Computed values

When Co (P6₃/mmc) (shear plane (11-22), shear direction [11-2-3], remaining stresses zero) is calculated with PBEsol, the shear stress based on instantaneous area at a shear strain γ of 1.4% is 1.98 GPa, the shear stress based on instantaneous area at a shear strain γ of 3.5% is 4.86 GPa, the shear stress based on instantaneous area at a shear strain γ of 7% is 9.03 GPa, the shear stress based on instantaneous area at a shear strain γ of 8.8% is 10.5 GPa, the shear stress based on instantaneous area at a shear strain γ of 10.5% is 11.4 GPa and the shear stress based on instantaneous area at a shear strain γ of 11.2% is 11.4 GPa.